First-principles data

wurtzite AlN, Hf–H defect pair (Hf_Al–Hᵢ), q = -1, S = 1/2, approximately C1 symmetry by r2SCAN on HSE06 geometries → net spin on all the Al atoms 0.36 electrons, net spin on all the H atoms 0.00 electrons, net spin on all the Hf atoms 0.30 electrons, net spin on all the N atoms 0.33 electrons
clean (0001)-oriented α-Al₂O₃ slab, reaction Al(SCH3)2* + CH3SH(g) → Al(SCH3)3* + H* (on O) at a top Al atom (originally bonded to 3 O), in-plane supercell area: 1.37 nm2 by ωB97M-V//r2SCAN+rVV10 (remark: not checked against measurements) → reaction energy of the ligand's uptake -2.63 eV
hydroxylated rutile SnO₂(110) at terminal and bridging OH coverages of 4.7 and 4.7 per nm², reaction OH* + tBuOH → OtBu* + H2O (surface group's replacement), 1.29 nm² simulation cell by r2SCAN+rVV10 (remark: not checked against measurements; sensitive to the slab's thickness) → reaction energy (from the separated reactants to the separated products) 0.09 eV
ordered Hf₀.₅Zr₀.₅O₂ (Pc, monoclinic), oxygen divacancy (V_O–V_O), O site with Hf×2, Zr×1 at ⟨d⟩ = 2.11 Å plus O site with Hf×2, Zr×2 at ⟨d⟩ = 2.19 Å, spin moment 1 μB at q = -1, 0 μB at q = -2, metastable configuration for q = -1 by DFT-r2SCAN (remark: one charge is never the lowest (negative U); the host also self-traps holes; such values missed their lab check) → emission width at 0 K (hole capture at charge -2) 0.39 eV
amorphous ternary oxide containing indium and zinc in a mole ratio of 5 to 1, metal with a share of the trapped electrons at an O vacancy holding one H (charge -1; with two electrons trapped on metals) by r2SCAN ΔSCF (remark: not checked against measurements; a learned potential made the glass; most sites may ionize in a larger cell; some sites aren't minima in HSE06; most sites are probably less stable than at charge +1) → scatter (1σ) of the core-level In 3d binding-energy shift (over 21 sites where that is In) 0.22 eV
amorphous ternary oxide containing gallium and zinc in a mole ratio of 2 to 1, Ga atom (with a share of the trapped electrons; neighbours O at 1.89, 1.90 and 1.99 Å; nearest metal Zn at 2.43 Å; 3.12 Å from the defect) at interstitial H (charge -1; as a hydroxyl; nearest metals Ga at 2.4 Å, Zn at 2.7 Å, Ga at 2.8 Å, Ga at 3.0 Å and Ga at 3.0 Å) by r2SCAN ΔSCF (remark: not checked against measurements; a learned potential made the glass; metals trap two of the electrons; without the cell's charged background, about 0.2 eV higher per unit of positive charge) → core-level Ga 2p binding-energy shift (relative to its element's mean in the defect-free film) -0.69 eV
[Ru(C₃H₂O₄)₂(H₂O)₂]²⁻ in aqueous solution, octahedral, singlet, ligand bound by 4 carboxyl O; ligand, in any protonation state: malonate by B3LYP-D4/C-PCM with no outer waters → O-H bond length of the most positive H 0.971 Å, zero-point energy 418.5 kJ/mol, coordination number of Ru 6
wurtzite OZn, substitutional C on the O site (C_O), μ_tot(q = +3) = 1 μB, μ_tot(q = +2) = 0 μB, q = +3 in a metastable atomic configuration by DFT-HSE06 (remark: one charge is never the lowest (negative U)) → transition level above valence band (+3/+2) 0.96 eV, transition level below conduction band (+3/+2) 1.58 eV
the reaction 5 TiCpCl3(g) + 27 SiHCl3(g) → Ti5Si3(s) + 24 SiCl4(g) + 5 CpH(g) + 11 H2(g) by CCSD(T) with measured sublimation enthalpies and rev-vdW-DF2's formation energy of the solid → reaction enthalpy at 298 K 5.18 eV
reconstructed clean m-HfO₂(001) surface, subsequently with O exchanged for 2 F (2.8 per nm²), recoil ejection of HfF from the surface, outward normal kick, whole HfF moiety with shared ligands, anchored by 4 Hf-O, 1 Hf-F and 1 F-Hf bonds, Hf 1.21 Å below the highest atom, 1.06 nm² cell, 0 K by DFT-r2SCAN → mean length of its Hf-O bonds to the surface (before the kick) 2.11 Å, length of its Hf-F bond to the surface (before the kick) 2.13 Å, length of its F-Hf bond to the surface (before the kick) 2.19 Å, Hf-F bond length within the group (before the kick) 2.03 Å, total Bader charge of the group (before the kick) 1.91 e, Bader charge of the kicked Hf (before the kick) 2.64 e
zinc-blende GaP (F-43m), vacancy of Ga next to interstitial H, charge -1, spin 1/2, about Cs symmetry, nucleus: P with 4 Ga at 2.36 to 2.38 Å, 3.8 Å from the atom with the most spin by r2SCAN on HSE06 geometries (remark: the isotropic part lacks core polarization) → isotropic ³¹P hyperfine coupling a 39.9 MHz, axial ³¹P hyperfine coupling b (A∥ = a + 2b) 16.0 MHz
interstitial Ga near the interface of amorphous Al2O3 on amorphous InGaZn4O7, 1.0 Å into the amorphous InGaZn4O7 from interface 1, bonded to 5 O at charge +3, bonded to 3 O + 1 Zn at charge +1 by DFT-HSE06 (remark: one site in one model; the defect moves or rebonds away from this site) → net spin moment (charge state +3) 0.00 μB, length of the Ga atom's shortest bond, to O (charge state +3) 1.827 Å, intrinsic atomic orbital (IAO) charge of the Ga atom (charge state +3) 1.12 e